single Ti atom on Se-deficient freestanding monolayer InSe, one Se atom removed from the top surface, adsorbed from above, 63-atom sheet supercell by r²SCAN+rVV10 -> E_HOMO vs. vacuum level on the side with the atom -5.09 eV, LUMO energy relative to the vacuum level on the atom's side -4.06 eV
single Ni atom on unsupported 1H-phase MoSe2 monolayer with a pore left by removing one Mo and its full shell of six Se, initial adsorption site, periodic layer of 74 atoms per supercell by HSE06+rVV10 on r²SCAN+rVV10 geometries -> E_HOMO vs. vacuum level on the side with the atom -5.66 eV, LUMO energy relative to the vacuum level on the atom's side -4.72 eV
Sb (single atom) / free-standing pristine 1L 1H-MoS2, initial adsorption site, periodic layer of 81 atoms per supercell by HSE06+rVV10 on r²SCAN+rVV10 geometries -> E_HOMO vs. vacuum level on the side with the atom -5.06 eV, LUMO energy relative to the vacuum level on the atom's side -4.25 eV
one Ni atom on free-standing monolayer h-BN with a Stone-Wales defect, where it lands from above, in a periodic sheet of 72 atoms by HSE06+rVV10 on r²SCAN+rVV10 geometries (remark: the atom heals the defect) -> E_HOMO vs. vacuum level on the side with the atom -4.86 eV, LUMO energy relative to the vacuum level on the atom's side -2.27 eV
one Na atom on a free-standing trigonal-prismatic (1H) MoSe2 monolayer with two adjacent Se top-bottom pairs missing, initial adsorption site, periodic layer of 77 atoms per supercell by r²SCAN+rVV10 -> E_HOMO vs. vacuum level on the side with the atom -4.99 eV, LUMO energy relative to the vacuum level on the atom's side -4.85 eV
one Li atom on suspended single-layer 1H-WSe2 with a vacancy cluster of one W plus three nearest-neighbour Se atoms, cut from the top face, adsorbed from above, 77-atom sheet supercell by r²SCAN+rVV10 -> E_HOMO vs. vacuum level on the side with the atom -4.89 eV, LUMO energy relative to the vacuum level on the atom's side -4.54 eV
one Ni atom on free-standing monolayer 1H-MoS2 with one S vacancy in the top face, under 6% biaxial tensile strain, adsorbed from above, 80-atom sheet supercell by HSE06+rVV10 on r²SCAN+rVV10 geometries -> E_HOMO vs. vacuum level on the side with the atom -5.96 eV, LUMO energy relative to the vacuum level on the atom's side -5.14 eV
Sr adatom on a free-standing 1H-MoS2 monolayer with a V_S2 column vacancy (top and bottom S of the same column missing), initial adsorption site, periodic layer of 79 atoms per supercell by r²SCAN+rVV10 -> E_HOMO vs. vacuum level on the side with the atom -4.49 eV, LUMO energy relative to the vacuum level on the atom's side -3.74 eV